Simulation summary

optB86b-vdW run on a bilayer of ZrSSe (S-Zr-Se from the bottom) in AbC BcA stacking, sites lettered from the bottom, anions in capitals (remark: not checked against measurements) finished: dipole potential step (upper vacuum relative to lower vacuum) = -98.9 mV, interlayer C-mode frequency (rigid-layer approximation) = 10.8 cm^-1, wavenumber of the rigid-layer breathing mode = 33.4 cm^-1
r2SCAN+rVV10 run on one Cr atom on free-standing pristine monolayer 1H-MoS2, at 2% biaxial tension, where it lands, in a periodic sheet of 81 atoms (remark: the spin state depends on the k-mesh) finished: highest occupied molecular orbital (HOMO) energy with respect to the vacuum on the atom's side of the sheet = -4.40 eV, lowest unoccupied eigenvalue aligned to the electrostatic vacuum potential on the atom's side = -4.28 eV
PBEsol on HSE06 geometries run on 4H-carborundum, fluorine interstitial adjacent to gallium incorporated on the silicon sublattice (F(i)–Ga(Si)), 4H polytype, charge -1, spin 1/2, on the hexagonal site of Si, about C1 symmetry, nucleus: C with 3 Si at 1.85 to 1.87 Å and 1 Ga at 1.93 Å, 3.45 Å from the atom with the most spin (remark: this charge is never the stable one) finished: ¹³C Fermi contact term a = 8.44 MHz, anisotropic ¹³C HFC A_aniso (A∥ = A_iso + 2A_aniso) = 5.59 MHz, Voronoi atomic spin population ρ = 0.052 electrons
HSE06 at r2SCAN's lattice run on zinc-blende indium(III) phosphide, hydrogen interstitial adjacent to the hydrogen interstitial (H(i)–H(i)), charge 0, D2d symmetry, local vibrational mode: the 3rd highest of 3, mainly a rattling of the whole H2 molecule finished: harmonic wavenumber for a supercell of 64 lattice sites with single-k-point sampling = 547 cm^-1
HSE06 ΔSCF on r2SCAN geometries run on zinc-blende gallium(III) arsenide [F-43m, no. 216], tellurium incorporated on the arsenic sublattice adjacent to carbon incorporated on the arsenic sublattice (Te(As)–C(As)), charge 0, atom: Te with 4 Ga at 2.67 to 2.76 Å, part of the defect (remark: such values missed their lab check, which had only other elements; one k-point can split like atoms by about 0.3 eV) finished: Te 3d core-level shift with respect to Te_As in the +1 charge state = -0.32 eV
optB86b-vdW run on a bilayer of BiTeBr (Te-Bi-Br from the bottom) in AbC AbC stacking, sites lettered from the bottom, anions in capitals (remark: not checked against measurements) finished: dipole potential step (upper vacuum relative to lower vacuum) = -1563.6 mV, interlayer C-mode frequency (rigid-layer approximation) = 13.2 cm^-1, wavenumber of the rigid-layer breathing mode = 21.7 cm^-1
PBEsol on r2SCAN+rVV10 geometries run on a (111) superlattice of rock-salt SrO and BaO, 3 and 1 cation planes in turn, stress-free, space group R-3m, pseudocubic axes a ≤ b ≤ c (remark: not checked against measurements) finished: mean O Born charge Z* parallel to a = -2.54 e, average Born dynamical charge of O along b = -2.54 e, average Born effective charge of O along the c axis = -2.54 e
a mean-field microkinetic model on rev-vdW-DF2 (worse than guessing on published processes) run on thermal ALD of ZrSi2 on Si-terminated ZrSi2(021) (axes c < a < b) from ZrF4, then SiH3CH3, doses: 10 Pa for 2 s then 100 Pa for 10 s, with 5 s purges (remark: this model missed its lab check; saturation is unsure, as dense layers rebuild the surface; no growth of ZrSi2, with solid C favoured; that may be false, as this functional puts deposition too far uphill) finished: net Si loading per cycle at T = 300 °C = 0.00 atoms/nm², net Zr loading per cycle at T = 300 °C = 0.00 atoms/nm², net Si loading per cycle at T = 400 °C = 0.00 atoms/nm², net Zr loading per cycle at T = 400 °C = 0.00 atoms/nm²
transition-state theory on r2SCAN+rVV10 run on Pt adatom on Cu(110) (remark: this method missed its lab check on barriers; the prefactor is assumed, and may be tenfold off) finished: exchange frequency per pathway with a surface atom at 25 °C = 1.1e+07 s⁻¹, exchange frequency per pathway with a surface atom at 100 °C = 1.2e+08 s⁻¹, exchange frequency per pathway with a surface atom at 250 °C = 1.9e+09 s⁻¹, exchange frequency per pathway with a surface atom at 400 °C = 8.8e+09 s⁻¹
r2SCAN+rVV10 run on hydroxylated (101) face of α-cristobalite SiO2 with 4.9 OH nm⁻² present as single silanols, band of the antisymmetric deformation of CH3 bonded to Si (4 modes per cell) at the reacting site after the step O-H* + SiMe3(NEt2) → O-SiMe2(NEt2)* + CH4, in-plane cell area of 1.6 nm² (remark: such values missed their lab check in r2SCAN+rVV10; the product may have lower forms) finished: harmonic frequency ω of the band's lowest-frequency mode = 1435 cm^-1, highest harmonic normal-mode frequency within the band = 1451 cm^-1
r2SCAN run on InGaZnO4 in the amorphous phase, Zn atom (with a share of the trapped electrons; neighbours O at 1.98, 2.01 and 2.10 Å; nearest metal Ga at 2.50 Å; 1.64 Å from the defect) at an O vacancy with one H 2.2 Å away (charge -1; as H on metal; the missing O was bonded to 1 Ga and 2 Zn; the metals nearest to the vacant site are Zn at 1.6 Å, Ga at 1.7 Å, Zn at 1.7 Å, Zn at 2.7 Å and Zn at 3.3 Å) (remark: a learned potential made the glass; it may ionize in a larger cell; metals trap two of the electrons, and in HSE06 such forms are almost never as stable as charge +1) finished: number of s electrons gained within the atom's sphere on introducing the defect = 0.07
r2SCAN with half a core hole run on amorphous In2O3, O atom (neighbours In at 2.10 Å (which has 6 O), In at 2.18 Å (5 O), In at 2.21 Å (5 O), In at 2.24 Å (6 O)), defect-free, quenched sample 7, 1 eV broadening, energy scale calibrated to ZnO's measured peak (remark: such values missed their lab check; a learned potential made the glass) finished: X-ray absorption onset E_onset at the O K edge (0.25 Mb criterion) = 531.39 eV, centroid energy of the O K-edge absorption spectrum between 528 and 548 eV = 538.42 eV, position of the 1st of 2 absorption peaks at the O K edge = 534.2 eV, position of the 2nd of 2 oxygen K-edge absorption peaks = 537.9 eV